crystal  space group  method  remark  mixing energy relative to SrTe and PbTe in the Fm3̄m structure [meV per atom]
SrPb₃Te₄  Pm3̄m  WC  doubtful: it includes the strain energy of another functional's geometry  10.35